interstitial oxygen close to the interface of amorphous Al2O3 with the (001) face of In2O3 in the bixbyite structure (0.0 Å into the amorphous Al2O3 from interface 2, bonded to 1 Al + 1 In + 1 O at charge +2, bonded to 4 In at charge -2) was studied in HISS (remark: one site in one model; a metastable level in HSE06; the same calculation in HSE06 missed its lab check), where its +1/0 transition level above the VBM of bixbyite In2O3 equals 1.42 eV.